bilayer of boron phosphide on MoSSe (S-Mo-Se from the bottom) in AbA Bc stacking, site letters run upward, cations lowercase and anions uppercase, layers constrained to equal in-plane lattice constants by LDA (remark: not checked against measurements) -> interlayer spacing between the facing atomic planes 3.244 Å, electrostatic potential step (vacuum above minus below) 850.5 mV, interlayer shear mode of rigid layers 32.5 cm-1, interlayer breathing mode of rigid layers 59.3 cm-1
bilayer of GaSe-type Ga2SSe (Se-Ga-Ga-S from the bottom) on PtSe2 in AbC AccA stacking, site letters run upward, cations lowercase and anions uppercase, layers constrained to equal in-plane lattice constants by LDA (remark: not checked against measurements) -> interlayer spacing between the facing atomic planes 2.933 Å, electrostatic potential step (vacuum above minus below) 64.1 mV, interlayer shear mode of rigid layers 17.0 cm-1, interlayer breathing mode of rigid layers 26.5 cm-1
a bilayer of GaSe-type GaInS2 (S-In-Ga-S from the bottom) on SnSe2 in AbC AccA stacking, sites lettered from the bottom, anions in capitals, strained to a common lattice by r2SCAN+rVV10 (remark: not checked against measurements) -> interlayer spacing between the facing atomic planes 3.147 Å, electrostatic potential step (vacuum above minus below) 329.3 mV, interlayer shear mode of rigid layers 14.2 cm-1, interlayer breathing mode of rigid layers 27.3 cm-1, electron transfer from the lower layer to the upper 0.07 ×10¹² cm⁻²
polar α-In₂Se₃-type monolayer In₂S₃ carrying a GaSe-type InS monolayer on top, polarization away from InS (GaSe prototype), InS on the sixfold surface of the polar layer, 1×1 on 1×1 supercells, polar layer strained to fit by rev-vdW-DF2 (remark: not checked against measurements) -> interlayer spacing between the facing atomic planes 2.850 Å, electrostatic potential step (vacuum above minus below) -1.322 V
parallel-stacked bilayer WSi₂N₄ (AbBcBbA BcCaCcB), 1 GPa pressure applied perpendicular to the layers, first letter is the lowest site, anion sites in capitals by LDA (remark: not checked against measurements) -> interlayer spacing between the facing atomic planes 2.881 Å, electrostatic potential step (vacuum above minus below) 184.5 mV, interlayer shear mode of rigid layers 16.8 cm-1, interlayer breathing mode of rigid layers 29.6 cm-1, mean electrostatic potential at the upper layer's atoms minus the lower's 179.7 mV
bilayer of GaSe-type GaInS2 (S-In-Ga-S from the bottom) on PtSe2 in AbC AccA stacking, site letters run upward, cations lowercase and anions uppercase, layers constrained to equal in-plane lattice constants by LDA (remark: not checked against measurements) -> interlayer spacing between the facing atomic planes 2.779 Å, electrostatic potential step (vacuum above minus below) 471.9 mV, interlayer shear mode of rigid layers 18.3 cm-1, interlayer breathing mode of rigid layers 27.8 cm-1
bilayer of GaSe-type Ga2SeTe (Se-Ga-Ga-Te from the bottom) on ZrSe2 in AbC AbbA stacking, site letters run upward, cations lowercase and anions uppercase, layers constrained to equal in-plane lattice constants by rev-vdW-DF2 (remark: not checked against measurements; rough, as the gap is nearly or fully closed; sensitive to the choice of valence shells) -> interlayer spacing between the facing atomic planes 3.021 Å
an antiparallel bilayer of MgCl2 on PtSe2 in AbC AcB stacking, sites lettered from the bottom, anions in capitals, strained to a common lattice by LDA (remark: not checked against measurements) -> interlayer spacing between the facing atomic planes 3.015 Å, electrostatic potential step (vacuum above minus below) 237.7 mV, interlayer shear mode of rigid layers 18.6 cm-1, interlayer breathing mode of rigid layers 32.9 cm-1